InAl₂B₃Sb₅As (P1)
functional: PBEsol
energy relative to the composition-weighted average of Al₂InB₃Sb₆ and Al₂InB₃As₆ in their Cm forms: -38.53 meV atom⁻¹